First-principles data

Compound; Symmetry; Case; Functional; Isotropic ¹⁴N hfcc [MHz]; ¹⁴N dipolar HFCC A_dip (A∥ = A_iso + 2A_dip) [MHz]; ¹⁴N quadrupole coupling constant e²qQ/h [MHz]; Site spin magnetisation (Voronoi-cell integration) [electrons]
β-Si3N4; P63/m; vacancy of Si, charge 0, spin 1, about Cs symmetry, nucleus: N with 3 Si at 1.77 Å, 3.14 Å from the atom with the most spin; PBEsol on HSE06 geometries; 1.08; 1.19; -2.26; 0.046